Formula, Symmetry, Method, Resistivity at 300 K of a square wire 8 nm wide in r2SCAN [μΩ cm]
lithium palladium platinum hydride Li2PdPtH2, "P4/mmm, No. 123", r2SCAN, 5.2
intermetallic ScMoRu2, "Fm-3m, No. 225", r2SCAN, 75.3
WGeSi, P4/nmm, r2SCAN, 34.1
tantalum zinc carbide Ta2ZnC, "P63/mmc, No. 194", r2SCAN, 54.4
intermetallic AuPbBi, "P4/nmm, No. 129", r2SCAN, 39.5
intermetallic HfAu, "P4/nmm, No. 129", r2SCAN, 28.4
ThRh2B2C, "I4/mmm, No. 139", r2SCAN, 27.8
sodium calcium nitride NaCa3N, "P63/mmc, No. 194", r2SCAN, 21.2
LiMgPd2, Fm-3m, r2SCAN, 20.4
cesium zinc antimonide CsZn2Sb2, "I4/mmm, No. 139", r2SCAN, 35.7
intermetallic Ti2Ga3, "P4/m, No. 83", r2SCAN, 38.2
intermetallic BaSrCu2, "R3m, No. 160", r2SCAN, 44.6